Calculated properties

Ca2NbO4 (space group Pbam), (101) surface | DFT (r2SCAN) | E_surf: 1.0 J m⁻²